Simulation summary

When the etch reaction SnF4(s) + 2 HCl(g) → SnF2Cl2(g) + 2 HF(g) of bulk solid phase of SnF<sub>4</sub> in I4/mmm is calculated with HSE06-D3(BJ)//r2SCAN+rVV10 (remark: only r2SCAN+rVV10 has a lab check's verdict), the net reaction energy per atom removed is 0.78 eV.
When the reaction Ni* + 2 Cl* + pyridine(g) → Ni vacancy + NiCl2(py)(g) (py = pyridine) at a top Ni atom (originally bonded to 5 Cl) on NiCl<sub>2</sub> (10-14) (simulation cell with a 1.44 nm² cross-section parallel to the surface) is calculated with RPBE//r2SCAN+rVV10 (remark: not checked against measurements), the net reaction energy per atom removed is 0.52 eV.
We ran ωB97M-V//r2SCAN+rVV10 on the etch reaction AlF3(s) + NH3(g) → AlF2(NH2)(g) + HF(g) of bulk AlF3 in R-3c (remark: only r2SCAN+rVV10 has a lab check's verdict) and found that its net reaction energy per atom removed is 4.07 eV.
We ran RPBE//r2SCAN+rVV10 on the reaction Zr* + 4 F* + 4 Hacac(g) → Zr vacancy + Zr(acac)4(g) + 4 HF(g) at a top Zr atom (originally bonded to 6 F) on β-ZrF<sub>4</sub>(-111) slab (simulation cell with a 1.80 nm² cross-section parallel to the surface) (remark: r2SCAN+rVV10 missed its lab check on which materials etch) and found that its net reaction energy per atom removed is 2.50 eV.
We ran rev-vdW-DF2//r2SCAN+rVV10 on the reaction Sc* + 3 F* + CH4(g) → Sc vacancy + ScF2(CH3)(g) + HF(g) at a top Sc atom (originally bonded to 6 F) on sixfold-coordinated site on ScF<sub>3</sub>(100) (simulation cell with a 1.62 nm² cross-section parallel to the surface) (remark: r2SCAN+rVV10 missed its lab check on which materials etch; includes a rearrangement of the surface; the vacancy's form may be peculiar to r2SCAN+rVV10) and found that its net reaction energy per atom removed is 6.96 eV.
We ran ωB97M-V//r2SCAN+rVV10 on the reaction Hf* + 4 Cl* + PMe3(g) → Hf vacancy + HfCl4(PMe3)(g) at a top Hf atom (originally bonded to 4 O and 3 Cl) on m-HfO<sub>2</sub>(-111) chlorinated to 9.2 Cl per nm² (simulation cell with a 1.31 nm² cross-section parallel to the surface) (remark: not checked against measurements; includes the strain of a crowded layer; may include a rearrangement of the surface) and found that its net reaction energy per atom removed is 0.69 eV.
We ran ωB97M-V//r2SCAN+rVV10 on the reaction Al* + 3 F* + 3 CH4(g) → Al vacancy + Al(CH3)3(g) + 3 HF(g) at a top Al atom (originally bonded to 2 O and 2 F) on amorphous Al<sub>2</sub>O<sub>3</sub> with 7.2 F/nm² (simulation cell with a 1.11 nm² cross-section parallel to the surface) (remark: r2SCAN+rVV10 missed its lab check on which materials etch; one patch of a glass that a learned potential made; the surface is metastable, as it has a lower form) and found that its net reaction energy per atom removed is 8.94 eV.
We ran r2SCAN+rVV10 on the reaction Al* + 3 F* + HBr(g) → Al vacancy + AlF2Br(g) + HF(g) at a top Al atom (originally bonded to 4 F and 2 O) on glassy AlOF (restructured surface, 1.39 nm² supercell) (remark: this method missed its lab check on which materials etch; one site of one small amorphous model) and found that its net reaction energy per atom removed is 5.80 eV.